Formula & Space group & System & Method & Remark & Surface energy γ [J m⁻²] \\
\hline
GaAl4N5 & R3m & (0001) surface & r²SCAN+rVV10 & may be polar & 3.65 \\
Cu(HSO4)2 & P21/c & (11-2) surface & r²SCAN+U+rVV10 & - & 0.30 \\
BiSc$_{3}$(BO$_{3}$)$_{4}$ & C2/c & (11$\bar{2}$) surface & r2SCAN & - & 1.02 \\
TlScHf$_{2}$N$_{2}$ & P6$_{3}$/mmc & (10$\bar{1}$0) surface & LDA & - & 1.74 \\